Simulation summary

Task: estimate the N12 result for Y₂ZnGeN₄ [I4̄2m, no. 121] (remark: without LO-TO splitting).
Answer: ω_max(Γ) 680 cm-1

Task: estimate the r2SCAN meta-GGA result for ScHfN [P-6m2].
Answer: unit-cell parameter a 3.162 Å, length of lattice vector c 10.69 Å, ρ 8.519 g cm⁻³, ⟨d_NN⟩ 2.369 Å, d_min(N–first shell) 2.192 Å and distance from N to its farthest first-shell neighbor 2.281 Å